Simulation summary

| Formula | Case | Functional | Remark | ⁶⁷Zn quadrupole coupling C_Q (eQV_zz/h) [MHz] | Electric-field-gradient (EFG) asymmetry η |
|---|---|---|---|---|---|
| amorphous InGaZnO4 | Zn atom (bonded to 4 O; 3.40 Å from the defect) at an O vacancy holding one H (charge +1; as H on metal; the missing O was bonded to 1 In and 2 Zn; nearest metals Zn at 2.0 Å, In at 2.1 Å, Zn at 2.3 Å, Ga at 2.8 Å and Ga at 3.0 Å) | r2SCAN | such values missed their lab check; a learned potential made the glass | -16.5 | 0.50 |